{"formula": "S migration along the fcc Ir Σ11 (113)[11̄0] symmetric tilt GB", "xc": "RPBE", "remark": "the same calculation in r2SCAN missed its lab check", "Q ∥ [11̄0] (incl. any defect formation) [eV]": 2.22, "Q ∥ [332̄] (incl. any defect formation) [eV]": 2.93, "minimum activation energy over directions, referenced to bulk diffusion [eV]": -0.40, "segregation-corrected activation energy difference, Qgb + E_seg − Q_bulk (easiest direction) [eV]": -1.20}
{"formula": "Ru₂Al₃", "sg": "I4/mmm", "case": "vacancy-assisted Ge migration, begun from Ge on an Ru site and an Ru vacancy, lowest pair configuration with Ge relocated to an Al site", "xc": "RPBE on r2SCAN geometries", "remark": "the same calculation in r2SCAN missed its lab check; an upper bound", "activation energy of diffusion at a fixed vacancy concentration [eV]": 2.47}